Calculated properties

Calculations on one impact of a neutral 36 eV Ar atom on graphite (0001) substrate (normal impact on a slab at 0 K, aimed 0.1 Å off center in the widest gap between top atoms, with top C atoms 1.32 and 1.36 Å off the incident axis, signed depth from the topmost host atom, negative outward) with r2SCAN molecular dynamics (remark: one trajectory, not a mean) yield a potential energy change at 59.1 fs of 13.95 eV, a potential energy change at 76.5 fs of 14.85 eV, a potential energy change at 92.1 fs of 19.05 eV, a potential energy change at 107.7 fs of 15.81 eV, a potential energy change at 148.7 fs of 12.18 eV and a potential energy change at 189.8 fs of 13.76 eV.

Calculations on one impact of a neutral 25 eV He atom on bare W(100) (incident along the normal, on a line that passes 1.87 Å from W at the top and 0.60 Å from W 1.5 Å below the top, slab at 0 K, depths below the host's highest atom, negative above it) with r2SCAN molecular dynamics (remark: one trajectory, not a mean) yield a potential energy change at 12 fs of 17.55 eV, a potential energy change at 12.9 fs of 13.84 eV, a potential energy change at 17.5 fs of 12.36 eV, a potential energy change at 22.7 fs of 3.05 eV, a potential energy change at 26.8 fs of 0.88 eV and a potential energy change at 30.7 fs of 0.48 eV.

With r2SCAN molecular dynamics, we obtain for one impact of a neutral 25 eV Ar atom on chlorinated monoclinic HfO2(-111), with 2.3 terminal Cl and 6.9 bridging Cl per nm² (incident along the normal, aimed at a point 0.1 Å from the highest atom, which is Cl, on a line that passes 0.07 Å from Cl 2.1 Å above the top and 0.70 Å from Hf 0.2 Å below the top, slab at 0 K, depths below the host's highest atom, negative above it) (remark: one trajectory, not a mean) a potential energy change at 1.2 fs of 0.00 eV, a potential energy change at 7.1 fs of 0.10 eV, a potential energy change at 13.1 fs of 1.27 eV, a potential energy change at 19.4 fs of 7.65 eV, a potential energy change at 24.4 fs of 12.82 eV and a potential energy change at 39.8 fs of 8.97 eV.

With r2SCAN molecular dynamics, we obtain for one impact of a neutral 25 eV Ar atom on surface obtained by adding 10.2 Cl atoms per nm² to pristine Si(100) with tilted dimers in p(2×2) order (normally incident, aimed 1.95 Å from Cl at depth 1.1 Å and 1.75 Å from Si at depth 4.3 Å, substrate temperature 0 K, depths relative to the highest substrate atom, negative above it) (remark: one trajectory, not a mean) a potential energy change at 39.2 fs of 2.88 eV, a potential energy change at 46.1 fs of 3.70 eV, a potential energy change at 68.2 fs of 13.86 eV, a potential energy change at 76.8 fs of 14.38 eV, a potential energy change at 233.4 fs of 14.52 eV and a potential energy change at 380.4 fs of 10.46 eV.